{"compound": "first intermediate for Si-N bond breaking with aqueous OH⁻ as the etching species (SiCN represented by the SiF3-N(CH3)2 cluster)", "system": "3 further explicit waters, etchant at 1 mol/L, associative path; at this point: adduct", "method": "B3LYP-D4/C-PCM", "Si-N bond distance (bond to the leaving group) [angstrom]": 1.758, "d(Si–O) of the new bond [angstrom]": 1.687, "angle between the newly formed bond and the leaving-group bond [deg]": 122}
{"compound": "intermediate of the gas-phase reaction Hf(N(CH3)2)4 + Si(NH2)4 → Hf(N(CH3)2)3(NH2) + Si(NH2)3(N(CH3)2)", "system": "singlet, with both the old and the new bonds; second reactant: a molecular model of an amino group; surface modeled: silicon nitride", "method": "ωB97X-D3(BJ)", "Si–N separation for the bond created by the reaction [angstrom]": 2.00, "Si-N Mayer bond order (bond formed by the reaction)": 0.70}
{"compound": "fourth TS on the aqueous pathway for OH⁻-induced Si–N bond cleavage in the Si(NH2)2(OH)–NHSiH3 cluster representing silicon nitride", "system": "4 further explicit waters, etchant at 1 mol/L, associative path; at this point: H transfer", "method": "B3LYP-D4/C-PCM", "Si-N bond distance (bond to the leaving group) [angstrom]": 2.055, "modulus of the imaginary frequency ωi [1/cm]": 688}
{"compound": "seventh transition state in the aqueous cleavage of the Si-N bond of Si(NHSiH3)2F-NHSiH3 (a cluster model of silicon nitride) by water (helped by H3PO4)", "system": "3 further explicit waters, etchant at 1 mol/L, associative path; at this point: Si-N breaks", "method": "B3LYP-D4/C-PCM", "Si-N bond distance (bond to the leaving group) [angstrom]": 2.698, "modulus of the imaginary frequency ωi [1/cm]": 69}
{"compound": "second activated complex in the rupture of the Si–N bond of Si(NH2)2(OH)–NHSiH3 (a cluster mimicking silicon nitride) by OH⁻ in aqueous medium", "system": "2 further explicit waters, etchant at 1 mol/L, associative path; at this point: Si-N breaks and 2 H transfers", "method": "B3LYP-D4/C-PCM", "Si-N bond distance (bond to the leaving group) [angstrom]": 2.038, "modulus of the imaginary frequency ωi [1/cm]": 1055}
{"compound": "second intermediate formed when the Si–N bond of the silicon nitride cluster model Si(NH2)2(OH)–NHSiH3 is cleaved by acid hydrolysis with H3O⁺ in water", "system": "1 further explicit water, etchant at 1 mol/L, associative path; at this point: adduct", "method": "B3LYP-D4/C-PCM", "Si-N bond distance (bond to the leaving group) [angstrom]": 1.728}
{"compound": "the second intermediate in the aqueous cleavage of the Si-N bond of Si(NH2)F2-NHSiH3 (a cluster model of silicon nitride) by water (helped by NH3)", "system": "3 further explicit waters, etchant at 1 mol/L, associative path; at this point: adduct", "method": "B3LYP-D4/C-PCM", "Si-N bond distance (bond to the leaving group) [angstrom]": 1.724, "d(Si–O) of the new bond [angstrom]": 1.654, "angle between the newly formed bond and the leaving-group bond [deg]": 124}
{"compound": "the third transition state in the aqueous cleavage of the Si-N bond of Si(OSi(OH)3)(OH)2-NHSiH3 (a cluster model of nitride with silica on it) by F⁻ with NH4⁺", "system": "3 further explicit waters, etchant at 1 mol/L, its parts already together, associative path; at this point: H transfer", "method": "B3LYP-D4/C-PCM", "Si-N bond distance (bond to the leaving group) [angstrom]": 2.049, "modulus of the imaginary frequency ωi [1/cm]": 789}